| Crystal | System | Functional | Remark | Reaction energy of the conversion [eV] |
|---|---|---|---|---|
| bare CoO(100) | reaction Co* + SiF4(g) → [1 Si in Co's place, with 2 F adsorbed]* + CoF2(g) at a top Co atom (originally bonded to 5 O), 1.42 nm² cell | RPBE//r²SCAN+rVV10 | not checked against measurements; its electronic state is in doubt | 1.91 |
| bare (0001) face of alpha-phase Al₂O₃ | reaction Al* + B(CH3)3(g) → [1 B in Al's place]* + Al(CH3)3(g) at a top Al atom (originally bonded to 3 O), periodic surface cell, 1.37 nm² in area | HSE06-D3(BJ)//r²SCAN+rVV10 | not checked against measurements | 1.02 |
| bare rutile GeO2(110) | reaction Ge* + 2 Al(CH3)3(g) → [2 Al in Ge's place, with 2 CH3 adsorbed]* + Ge(CH3)4(g) at a top Ge atom (originally bonded to 5 O), 1.43 nm² cell | HSE06-D3(BJ)//r²SCAN+rVV10 | not checked against measurements; a state may be metastable; sensitive to the slab's thickness | -8.79 |
| a-SiO₂ with 1.4 free OH/nm² | reaction Si* + 2 Al(C2H5)3(g) → [2 Al in Si's place, with 2 C2H5 adsorbed]* + Si(C2H5)4(g) at a top Si atom (originally bonded to 4 O), periodic surface cell, 1.45 nm² in area | rev-vdW-DF2//r²SCAN+rVV10 | not checked against measurements; a state may be metastable; another Si also takes a fifth neighbour, which the equation doesn't show; one patch of a glass that a learned potential made; the site is in a strained three-membered ring; the surface is metastable, as it has a lower form | -5.08 |